First-principles data

Compound & System & Theory & Remark & Result \\
\hline
bare Mo(110) & reaction CH3O3S* → CH3O2S* + O* at a full inhibitor layer of methanesulfonic acid (bound by MeSO3H → CH3SO3* + ½ H2; 5.9 per nm²), 1.54 nm² cell & transition-state theory on optB88-vdW//r²SCAN+rVV10 & r2SCAN+rVV10 missed its lab check on layers' densities and losses; with estimated vibrations & activation energy of the forward reaction from the local Arrhenius slope at 250 °C 1.04 eV; common logarithm of the forward-reaction rate coefficient in s⁻¹ at 250 °C 3.5; log10 of the one-way (forward) rate per site in s⁻¹ at 250 °C, with no reverse reaction 3.5 \\
bare (0001) face of ruthenium & reaction C8H17S* → C8H16 + SH* at a full inhibitor layer of 1-octanethiol (bound by OctSH → C8H17S* + ½ H2; 5.7 per nm²), slab cell with a surface area of 1.57 nm² & transition-state theory on r²SCAN+rVV10 & this method missed its lab check on layers' densities and losses; with estimated vibrations & activation energy of the forward reaction from the local Arrhenius slope at 250 °C 1.55 eV; log10 of the forward pre-exponential factor (in s⁻¹) at 250 °C 13.3; common logarithm of the forward-reaction rate coefficient in s⁻¹ at 250 °C -1.6; log10 of the reverse rate constant in s⁻¹ at 250 °C 9.7; Arrhenius activation energy for desorption of the gaseous product at 250 °C 1.17 eV; log10 of the prefactor of desorption of the gaseous product in s⁻¹ at 250 °C 18.3 \\
fluorine-functionalized amorphous HfO2 at a coverage of 6.7 F/nm² & reaction C4H9S* → C4H8 + S* + H* at a full inhibitor layer of butanethiol (bound by BuSH + F* → C4H9S* + HF; 4.2 per nm²), slab cell with a surface area of 1.19 nm² & transition-state theory on ωB97M-V//r²SCAN+rVV10 & r2SCAN+rVV10 missed its lab check on layers' densities and losses; one patch of a glass that a learned potential made; the slab has a lower form & activation energy of the forward reaction from the local Arrhenius slope at 250 °C 2.56 eV; common logarithm of the forward-reaction rate coefficient in s⁻¹ at 250 °C -11.5; log10 of the reverse rate constant in s⁻¹ at 250 °C -1.8; Arrhenius activation energy for desorption of the gaseous product at 250 °C 0.50 eV; base-10 logarithm of the product desorption rate constant in s⁻¹ at 250 °C 11.4 \\
amorphous WO3 with 4.1 OH per nm² (a model of tungsten's native oxide) & reaction C5H13O3Si* + H* → C5H14O3Si at a full inhibitor layer of trimethoxy(propyl)silane (bound by Si(nPr)(OMe)3 + H* → SiC5H13O2* + CH4O; 2.0 per nm²), 1.46 nm² cell & transition-state theory on r²SCAN+rVV10 & this method missed its lab check on layers' densities and losses; one patch of a glass that a learned potential made; the reference surface relaxed to a lower form & activation energy of the forward reaction from the local Arrhenius slope at 250 °C 1.89 eV; log10 of the forward pre-exponential factor (in s⁻¹) at 250 °C 12.7; common logarithm of the forward-reaction rate coefficient in s⁻¹ at 250 °C -5.5; log10 of the reverse rate constant in s⁻¹ at 250 °C 1.4 \\
hydroxylated hexagonal La2O3(0001), with 10.0 OH per nm² & reaction C4H9S* + H* → BuSH at a full inhibitor layer of butanethiol (bound by BuSH + OH* → C4H9S* + H2O; 5.8 per nm²), 1.20 nm² cell & transition-state theory on HSE06-D3(BJ)//r²SCAN+rVV10 & r2SCAN+rVV10 missed its lab check on layers' densities and losses; the slab has a lower form; the surface has many forms, and lower ones may exist & activation energy of the forward reaction from the local Arrhenius slope at 250 °C 0.80 eV; common logarithm of the forward-reaction rate coefficient in s⁻¹ at 250 °C 5.1; log10 of the reverse rate constant in s⁻¹ at 250 °C 12.1; Arrhenius activation energy for desorption of the gaseous product at 250 °C 0.83 eV; base-10 logarithm of the product desorption rate constant in s⁻¹ at 250 °C 9.9 \\
amorphous MoO3 slab with a surface OH density of 4.1 per nm², modeling the native oxide on molybdenum & reaction BuPO3H2* → BuPO3H2 at a full inhibitor layer of butylphosphonic acid (bound by BuPO3H2 + OH* → PC4H10O3* + H2O; 3.4 per nm²), slab cell with a surface area of 1.46 nm² & transition-state theory on r²SCAN+rVV10 & this method missed its lab check on layers' densities and losses; from a constrained structure, not a true saddle; one patch of a glass that a learned potential made; with estimated vibrations & activation energy of the forward reaction from the local Arrhenius slope at 250 °C 1.52 eV; log10 of the forward pre-exponential factor (in s⁻¹) at 250 °C 13.5; common logarithm of the forward-reaction rate coefficient in s⁻¹ at 250 °C -1.2 \\
bare (111) face of copper & reaction C4H11O3Si* → C4H9* + H2O3Si* at a full inhibitor layer of butyltrihydroxysilane (bound by Si(nBu)(OH)3 → SiC4H11O3* + ½ H2; 5.4 per nm²), slab cell with a surface area of 1.48 nm² & transition-state theory on rev-vdW-DF2//r²SCAN+rVV10 & r2SCAN+rVV10 missed its lab check on layers' densities and losses; the reference surface relaxed to a lower form; with estimated vibrations & activation energy of the forward reaction from the local Arrhenius slope at 250 °C 2.86 eV; common logarithm of the forward-reaction rate coefficient in s⁻¹ at 250 °C -13.9; log10 of the one-way (forward) rate per site in s⁻¹ at 250 °C, with no reverse reaction -13.9 \\
amorphous SiO2 with 4.1 OH per nm² & reaction C7H5O2* + H* → PhCOOH at a full inhibitor layer of benzoic acid (bound by PhCOOH + OH* → C7H5O2* + H2O; 3.4 per nm²), 1.45 nm² cell & transition-state theory on optB88-vdW//r²SCAN+rVV10 & r2SCAN+rVV10 missed its lab check on layers' densities and losses; an unconfirmed saddle; one patch of a glass that a learned potential made; the slab has a lower form; with estimated vibrations & activation energy of the forward reaction from the local Arrhenius slope at 250 °C 0.79 eV; common logarithm of the forward-reaction rate coefficient in s⁻¹ at 250 °C 5.9; log10 of the reverse rate constant in s⁻¹ at 250 °C 11.6 \\